{"compound": "cyclo[C(C(CH2)(CH3))CHCHC(CH3)CHCH]* + O* → cyclo[C(C(CH)(CH3))CHCHC(CH3)CHCH]* + OH* on Ru(0001)", "method": "RPBE//rev-vdW-DF2", "remark": "not checked against measurements", "reaction energy with each species adsorbed separately [eV]": 0.47}